First-principles data

FeB-type TiSi (space group No. 62) was studied in r²SCAN, where its root-mean-square Fermi velocity equals 3.81 10⁵ m/s, its plasma frequency along a equals 2.43 eV, its plasma frequency along b equals 2.51 eV and its plasma frequency along c equals 2.46 eV.
Within r²SCAN, Bi₄GdO₈ (space group No. 8) (remark: the magnetic order is undecided) is found to have a largest atomic moment of 6.86 μB, a magnetisation of 0.00 T, a size of the spin polarisation at Fermi level of 0.00 % and a lead of parallel spins over the best other order of -3 meV per magnetic atom.
Within G0W0@r2SCAN, V4AlSn (space group P3m1) (start: r²SCAN) is found to have a lifetime of electrons at 2 eV by G0W0 of 5.4 fs, an inelastic mean free path of electrons at 2 eV by G0W0 of 0.71 nm, a lifetime of holes at 2 eV by G0W0 of 3.3 fs, an inelastic mean free path of holes at 2 eV by G0W0 of 0.6 nm and an inelastic mean free path of electrons at 5 eV by G0W0 of 0.4 nm.
Zn₃MgS₄ (space group No. 215) was studied in DD-r2SCANH with spin-orbit coupling, where its excess of the least direct gap over the band gap by DD-r2SCANH equals 0.00 eV.